{"formula": "Mg4PtSn3", "sg": "P4/mmm", "xc": "DFT-r2SCAN", "reflectivity at 450 nm [%]": 72, "reflectivity at 550 nm [%]": 80, "reflectivity at 633 nm [%]": 84, "reflectivity at 650 nm [%]": 85}
{"formula": "ScZrPd2", "sg": "Cmcm", "xc": "DFT-r2SCAN", "reflectivity at 450 nm [%]": 37, "reflectivity at 550 nm [%]": 44, "reflectivity at 633 nm [%]": 58, "reflectivity at 650 nm [%]": 58}
{"formula": "intermetallic ZrCoRuSn", "sg": "No. 216", "xc": "DFT-r2SCAN", "reflectivity at 450 nm [%]": 47, "reflectivity at 550 nm [%]": 49, "reflectivity at 633 nm [%]": 42, "reflectivity at 650 nm [%]": 41}
{"formula": "intermetallic HfIrAl5", "sg": "No. 123", "xc": "DFT-r2SCAN", "reflectivity at 450 nm [%]": 48, "reflectivity at 550 nm [%]": 51, "reflectivity at 633 nm [%]": 53, "reflectivity at 650 nm [%]": 53}
{"formula": "hafnium zirconium sulfide (HfZr3S6)", "sg": "No. 12", "xc": "DFT-r2SCAN", "reflectivity at 450 nm [%]": 21, "reflectivity at 550 nm [%]": 27, "reflectivity at 633 nm [%]": 43, "reflectivity at 650 nm [%]": 46}
{"formula": "yttrium titanium germanide (YTiGe)", "sg": "No. 139", "xc": "DFT-r2SCAN", "reflectivity at 450 nm [%]": 42, "reflectivity at 550 nm [%]": 48, "reflectivity at 633 nm [%]": 48, "reflectivity at 650 nm [%]": 48}
{"formula": "intermetallic Mg14ZnGa", "sg": "No. 38", "xc": "DFT-r2SCAN", "reflectivity at 450 nm [%]": 90, "reflectivity at 550 nm [%]": 90, "reflectivity at 633 nm [%]": 89, "reflectivity at 650 nm [%]": 89}
{"formula": "calcium tantalum arsenide (CaTaAs2)", "sg": "No. 166", "xc": "DFT-r2SCAN", "reflectivity at 450 nm [%]": 32, "reflectivity at 550 nm [%]": 30, "reflectivity at 633 nm [%]": 42, "reflectivity at 650 nm [%]": 44}
{"formula": "intermetallic Sr2In2Ga", "sg": "No. 12", "xc": "DFT-r2SCAN", "reflectivity at 450 nm [%]": 57, "reflectivity at 550 nm [%]": 57, "reflectivity at 633 nm [%]": 55, "reflectivity at 650 nm [%]": 55}
{"formula": "intermetallic V2W3Mo3", "sg": "No. 71", "xc": "DFT-r2SCAN", "reflectivity at 450 nm [%]": 55, "reflectivity at 550 nm [%]": 56, "reflectivity at 633 nm [%]": 60, "reflectivity at 650 nm [%]": 61}
{"formula": "intermetallic TiNb2Mn", "sg": "No. 139", "xc": "DFT-r2SCAN", "reflectivity at 450 nm [%]": 60, "reflectivity at 550 nm [%]": 59, "reflectivity at 633 nm [%]": 60, "reflectivity at 650 nm [%]": 61}
{"formula": "intermetallic La2Ru2Sn", "sg": "No. 15", "xc": "DFT-r2SCAN", "reflectivity at 450 nm [%]": 56, "reflectivity at 550 nm [%]": 53, "reflectivity at 633 nm [%]": 56, "reflectivity at 650 nm [%]": 57}
{"formula": "Z-phase CrNbN", "xc": "DFT-r2SCAN", "reflectivity at 450 nm [%]": 53, "reflectivity at 550 nm [%]": 51, "reflectivity at 633 nm [%]": 48, "reflectivity at 650 nm [%]": 48}
{"formula": "intermetallic Sc3NiIr2", "sg": "No. 123", "xc": "DFT-r2SCAN", "reflectivity at 450 nm [%]": 34, "reflectivity at 550 nm [%]": 44, "reflectivity at 633 nm [%]": 56, "reflectivity at 650 nm [%]": 58}
{"formula": "intermetallic Mg4Pd5Al", "sg": "No. 123", "xc": "DFT-r2SCAN", "reflectivity at 450 nm [%]": 46, "reflectivity at 550 nm [%]": 61, "reflectivity at 633 nm [%]": 71, "reflectivity at 650 nm [%]": 73}
{"formula": "europium platinum silicide (Eu2Pt3Si5)", "sg": "No. 72", "xc": "DFT-r2SCAN", "reflectivity at 450 nm [%]": 43, "reflectivity at 550 nm [%]": 43, "reflectivity at 633 nm [%]": 47, "reflectivity at 650 nm [%]": 49}
{"formula": "YTaSn", "sg": "P4/nmm", "xc": "DFT-r2SCAN", "reflectivity at 450 nm [%]": 51, "reflectivity at 550 nm [%]": 48, "reflectivity at 633 nm [%]": 49, "reflectivity at 650 nm [%]": 50}
{"formula": "barium palladium bismuth arsenide (Ba2Pd4Bi3As)", "sg": "No. 115", "xc": "r2SCAN+rVV10", "reflectivity at 450 nm [%]": 31, "reflectivity at 550 nm [%]": 40, "reflectivity at 633 nm [%]": 54, "reflectivity at 650 nm [%]": 56}
{"formula": "intermetallic ScPt4In3", "sg": "No. 139", "xc": "DFT-r2SCAN", "reflectivity at 450 nm [%]": 45, "reflectivity at 550 nm [%]": 55, "reflectivity at 633 nm [%]": 65, "reflectivity at 650 nm [%]": 67}
{"formula": "CePt3", "sg": "Pm-3m", "xc": "DFT-r2SCAN", "reflectivity at 450 nm [%]": 59, "reflectivity at 550 nm [%]": 56, "reflectivity at 633 nm [%]": 50, "reflectivity at 650 nm [%]": 49}
{"formula": "intermetallic Ba2SrCa", "sg": "No. 47", "xc": "DFT-r2SCAN", "reflectivity at 450 nm [%]": 50, "reflectivity at 550 nm [%]": 56, "reflectivity at 633 nm [%]": 58, "reflectivity at 650 nm [%]": 59}
{"formula": "GdAu2In", "sg": "Fm-3m", "xc": "DFT-r2SCAN", "reflectivity at 450 nm [%]": 48, "reflectivity at 550 nm [%]": 68, "reflectivity at 633 nm [%]": 67, "reflectivity at 650 nm [%]": 70}
{"formula": "ScCu9Sn2", "sg": "R-3m", "xc": "DFT-r2SCAN", "reflectivity at 450 nm [%]": 63, "reflectivity at 550 nm [%]": 64, "reflectivity at 633 nm [%]": 67, "reflectivity at 650 nm [%]": 68}
{"formula": "AgZn2In2", "sg": "P4/mbm", "xc": "DFT-r2SCAN", "reflectivity at 450 nm [%]": 86, "reflectivity at 550 nm [%]": 84, "reflectivity at 633 nm [%]": 85, "reflectivity at 650 nm [%]": 86}
{"formula": "Au2InGa2", "sg": "P21/m", "xc": "DFT-r2SCAN", "reflectivity at 450 nm [%]": 74, "reflectivity at 550 nm [%]": 74, "reflectivity at 633 nm [%]": 74, "reflectivity at 650 nm [%]": 73}
{"formula": "terbium nickel silicide (Tb2Ni3Si5)", "sg": "No. 72", "xc": "DFT-r2SCAN", "reflectivity at 450 nm [%]": 48, "reflectivity at 550 nm [%]": 48, "reflectivity at 633 nm [%]": 49, "reflectivity at 650 nm [%]": 49}
{"formula": "Ta3VGe2C2", "sg": "No. 156", "xc": "DFT-r2SCAN", "reflectivity at 450 nm [%]": 49, "reflectivity at 550 nm [%]": 49, "reflectivity at 633 nm [%]": 52, "reflectivity at 650 nm [%]": 53}
{"formula": "intermetallic Ti3ZnAl2", "sg": "No. 123", "xc": "DFT-r2SCAN", "reflectivity at 450 nm [%]": 51, "reflectivity at 550 nm [%]": 50, "reflectivity at 633 nm [%]": 52, "reflectivity at 650 nm [%]": 52}
{"formula": "Cr5Fe", "sg": "Cmmm", "xc": "DFT-r2SCAN", "reflectivity at 450 nm [%]": 55, "reflectivity at 550 nm [%]": 57, "reflectivity at 633 nm [%]": 57, "reflectivity at 650 nm [%]": 57}
{"formula": "intermetallic NbAuZn", "sg": "No. 107", "xc": "DFT-r2SCAN", "reflectivity at 450 nm [%]": 51, "reflectivity at 550 nm [%]": 51, "reflectivity at 633 nm [%]": 53, "reflectivity at 650 nm [%]": 53}
{"formula": "ScNiBN", "sg": "No. 129", "xc": "DFT-r2SCAN", "reflectivity at 450 nm [%]": 36, "reflectivity at 550 nm [%]": 33, "reflectivity at 633 nm [%]": 33, "reflectivity at 650 nm [%]": 35}
{"formula": "intermetallic ZrCuAgAl", "sg": "No. 216", "xc": "DFT-r2SCAN", "reflectivity at 450 nm [%]": 43, "reflectivity at 550 nm [%]": 40, "reflectivity at 633 nm [%]": 50, "reflectivity at 650 nm [%]": 51}